With GFN1-xTB (tight binding), we obtain for Al3PAs2 (Imm2) (at 6 GPa) (remark: without LO-TO splitting) a top zone-centre optical mode of 463 1/cm.